Simulation summary

According to evGW0@r2SCAN, Na2Ga2O2SSe in Pm (+2% biaxial strain parallel to (001)) has a theoretical energy gap of 4.50 eV.
At the SevenNet-l3i5 (machine-learned potential) level, MnSc2S2Se2 in P1 (remark: without LO-TO splitting) shows a highest phonon wavenumber at q = 0 (without LO–TO splitting) of 309 cm⁻¹.
At the HSE06+D3 level, TeP2O6F2 in P-3 (remark: doubtful: two programs disagree under rVV10) shows a unit-cell edge length c of 6.812 Å.
According to r²SCAN, Ag2YInI6 in R3 has a formation energy from the elements of -0.98 eV per atom.
At the MACE-MPA-0 (machine-learned potential) level, scandium manganese gold carbide (Sc2MnAuC) in P4/mmm (pressure: 6 GPa) (remark: not the ground state) shows a cell volume per atom of 14.7 Å^3/atom.
According to rev-vdW-DF2, InSi2HS in P3m1 has a C33 of 23.41 GPa, a C44 of 13.75 GPa and a ν (Hill average) of 0.208.
According to GGA-PBEsol, BaSr2Ca3 intermetallic in P4/mmm has a unit-cell parameter a of 4.592 Å, a unit-cell edge length c of 13.35 Å, a crystallographic density Dx of 2.553 g/cc and an average nearest-neighbor distance of 3.918 Å.
At the r²SCAN level, Sc4As3N in Pm-3m shows a formation energy from the elements of -1.39 eV per atom.
According to HSE, Sr2NiZnN in P4/mmm has a cell volume per atom of 21.2 Å^3/atom.
At the r²SCAN level, Ag2CdPbSe2Te2 in Fmm2 shows a cell volume per atom of 31.7 Å^3/atom.
At the r2SCAN+D3(BJ)-ATM level, Li3NbO4 in I4/mmm (+0.75% biaxial strain in the (110) plane) shows a ΔE vs. the undeformed cell of 0.773 meV/atom and an average in-plane normal stress (+ tensile, − compressive) of 1.869 GPa.
According to PET-OMat-S (machine-learned potential), ZnFe7N2 in I4/mmm (remark: without LO-TO splitting) has a highest phonon wavenumber at q = 0 (without LO–TO splitting) of 666 cm⁻¹.